At the r²SCAN level, the point defect Ag_Nb in ζ-niobium(V) oxide (remark: the spin is unsure) shows a local moment on the Ag atom (charge +5, in its PAW sphere) of 0.00 μB, a local moment on the Ag atom (charge +3, in its PAW sphere) of 0.06 μB and a local moment on the Ag atom (charge -3, in its PAW sphere) of 0.50 μB.